First-principles data

DFT-r2SCAN predicts that B₁₀IrSr₂ (#55) has an average Bader volume per Sr atom of 15.9 Å3, an average Bader volume per Ir atom of 18.7 Å3 and an average Bader volume per B atom of 9.2 Å3.

DFT-r2SCAN predicts that As₂Sc₂Zr (#127) has an average Bader volume per Sc atom of 11.9 Å3, an average Bader volume per Zr atom of 21.1 Å3 and an average Bader volume per As atom of 26.8 Å3.